Calculated properties

When Ge2CO2 (I-4m2, #119) is calculated with PBEsol+D3(BJ), the hole effective mass mh* harmonically averaged over directions is 0.615 m0.

When Rb2HfI3Cl3 (Fmm2, #42) is calculated with DFT-PBE (remark: doubtful), the hole effective mass mh* harmonically averaged over directions is 0.790 m0.

When InGa5P3Sb2As (Pm, #6) is calculated with MS2, the hole effective mass mh* harmonically averaged over directions is 0.139 m0.

We ran DFT (LDA) on MgCdB4H16 (Cmm2, #35) and found that its hole effective mass mh* harmonically averaged over directions is 1.907 m0.

When Mg2Zn2SnSiO8 (Imm2) is calculated with DFT-PBEsol (remark: doubtful: two programs disagree under PBEsol), the hole effective mass mh* harmonically averaged over directions is 2.153 m0.

We ran DFT-PBEsol on FeTeS (Pmn21, #31) (remark: doubtful: the gap is so narrow that the bands may be inverted) and found that its hole effective mass mh* harmonically averaged over directions is 0.864 m0.

When a sheet of BiSbSeTe2 (P2/m) (2 layers) is calculated with DFT-r2SCAN, the hole effective mass mh* harmonically averaged over directions is 0.566 m0.

We ran DFT-r2SCAN on CsK3Pt2C4 (P3m1, #156) (remark: doubtful) and found that its hole effective mass mh* harmonically averaged over directions is 0.487 m0.

When NaLiTa2O6 (R3, #146) is calculated with r²SCAN+D3(BJ) (remark: doubtful), the hole effective mass mh* harmonically averaged over directions is 2.214 m0.

We ran DFT-PBEsol on KTlAg6Se4 (Cm, #8) (remark: doubtful) and found that its hole effective mass mh* harmonically averaged over directions is 0.378 m0.

We ran LAK on Mg2Ge2AsP3 (C2, #5) and found that its hole effective mass mh* harmonically averaged over directions is 0.307 m0.

When YInAl2O6 (Imm2, #44) is calculated with DFT-PBE (remark: doubtful), the hole effective mass mh* harmonically averaged over directions is 1.579 m0.

We ran DFT-PBE on K2Al2ZrO6 (R-3m, #166) (remark: doubtful) and found that its hole effective mass mh* harmonically averaged over directions is 1.788 m0.

When Y2In2Ga3AlN8 (Pm, #6) is calculated with DFT-PBE (remark: doubtful), the hole effective mass mh* harmonically averaged over directions is 0.827 m0.

When TlPbI3 (Cmcm) is calculated with DFT-PBEsol (remark: doubtful), the hole effective mass mh* harmonically averaged over directions is 0.637 m0.

We ran DFT-PBEsol on La2FeO2S2 (C2/m, #12) (remark: doubtful: the gap is so narrow that the bands may be inverted) and found that its hole effective mass mh* harmonically averaged over directions is 4.284 m0.

We ran DFT-PBEsol on ScAl2InO6 (R3, #146) (remark: doubtful) and found that its hole effective mass mh* harmonically averaged over directions is 4.758 m0.

We ran DFT-r2SCAN on β-Sn3N4 (remark: doubtful) and found that its hole effective mass mh* harmonically averaged over directions is 2.685 m0.

We ran DFT-PBEsol on InGaAl6As8 (P1, #1) and found that its hole effective mass mh* harmonically averaged over directions is 0.191 m0 and its GaAl3As4–InAl3As4 mixing energy (Cc endmembers as reference) is 1.498 meV per atom.

When Au3PS3 (R3c, #161) is calculated with PBE+D3, the hole effective mass mh* harmonically averaged over directions is 1.001 m0.

We ran r²SCAN+D3(BJ) on a sheet of HfPtS2Se2 (Pm) (2 layers) and found that its hole effective mass mh* harmonically averaged over directions is 0.355 m0.

When beta-LiGaO2 is calculated with DFT-PBEsol, the hole effective mass mh* harmonically averaged over directions is 1.107 m0.

When Ga4Te2SeS (Cm, #8) is calculated with r²SCAN+D3(BJ)-ATM, the hole effective mass mh* harmonically averaged over directions is 0.345 m0 and the Ga4Se3S–Ga4Te3S mixing energy (Cm endmembers as reference) is 1.647 meV per atom.

We ran DFT-PBE on BaSr2Sc2S6 (I4mm, #107) and found that its hole effective mass mh* harmonically averaged over directions is 0.590 m0.